Simulation summary

Formula & Symmetry & Method & Remark & Result \\
\hline
PrLuO$_3$ perovskite(100) & - & band alignment (HSE06, as a correction to r2SCAN) & about 0.3 eV more on a face of like energy; 4f levels left out & HSE06 hole injection barrier from GaAs 1.29 eV; minimum carrier injection barrier from GaAs at the lowest-energy surface in HSE06 1.29 eV \\
BiInO$_3$(110) & Pna2$_1$, no. 33 & band alignment (HSE06, as a correction to r2SCAN) & about 0.7 eV more on a face of like energy; a learned potential puts a cut that couldn't be used 0.13 J/m² lower & HSE06 hole injection barrier from GaAs 0.83 eV \\